Computed values

formula & functional & remark & result \\
\hline
amorphous Fe74B14Co12 & DFT-r2SCAN & a learned potential made the glass & density (d) 7.576 g/cc; mean coordination number 12.5; bond length (mean) 2.504 Å; per-atom formation energy 0.0478 eV per atom \\
amorphous Sb35Ge8Se57 & r2SCAN+rVV10 & a learned potential made the glass & density (d) 5.105 g/cc; tensile modulus 20.4 GPa; mean coordination number 2.58; bond length (mean) 2.602 Å; per-atom formation energy -0.169 eV per atom \\
(TiO2)0.713(Bi2O3)0.17(WO3)0.117 glass & r2SCAN+rVV10 & a learned potential made the glass & density (d) 5.888 g/cc; tensile modulus 79.3 GPa; average cation CN 5.65; bond length (mean) 2.062 Å; per-atom formation energy -2.69 eV per atom \\
Se60Sb40 glass & r2SCAN+rVV10 & a learned potential made the glass & density (d) 5.209 g/cc; tensile modulus 18.2 GPa; mean coordination number 2.54; bond length (mean) 2.641 Å; per-atom formation energy -0.195 eV per atom \\
(Al2O3)0.342(Y2O3)0.219(SiO2)0.312(Sc2O3)0.127 glass & a learned potential & - & mass per unit volume 3.605 g/cc; number density (ρ_N) 78.76 atoms/nm³; average cation coordination 5.109 \\
non-crystalline Fe30Co28Ni22Zr20 (at.%) & DFT-r2SCAN & a learned potential made the glass & density (d) 7.993 g/cc; mean coordination number 12.4; bond length (mean) 2.670 Å; per-atom formation energy -0.0615 eV per atom \\
P5Te10Se85 glass (at.%) & r2SCAN+rVV10 & a learned potential made the glass & density (d) 4.313 g/cc; tensile modulus 12.8 GPa; mean coordination number 2.08; bond length (mean) 2.397 Å; per-atom formation energy 0.0882 eV per atom \\
non-crystalline W52Ir40Pt8 (at.%) & DFT-r2SCAN & a learned potential made the glass & density (d) 19.91 g/cc; mean coordination number 12.1; bond length (mean) 2.797 Å; per-atom formation energy 0.0513 eV per atom \\
amorphous Hf62Lu38 oxide & r2SCAN+rVV10 & a learned potential made the glass & density (d) 9.438 g/cc; tensile modulus 138 GPa; average cation CN 6.33; bond length (mean) 2.161 Å; per-atom formation energy -3.75 eV per atom \\
Ge34Se66 glass (at.%) & r2SCAN+rVV10 & a learned potential made the glass & density (d) 4.195 g/cc; tensile modulus 16.2 GPa; mean coordination number 2.67; per-atom formation energy -0.193 eV per atom \\
amorphous W35Ni25P25B15 & DFT-r2SCAN & a learned potential made the glass & density (d) 11.55 g/cc; mean coordination number 10.3; bond length (mean) 2.531 Å; per-atom formation energy -0.106 eV per atom \\
Ge7Sb33Se10S50 glass (at.%) & r2SCAN+rVV10 & a learned potential made the glass & density (d) 4.023 g/cc; tensile modulus 20.2 GPa; mean coordination number 2.53; bond length (mean) 2.471 Å; per-atom formation energy -0.214 eV per atom \\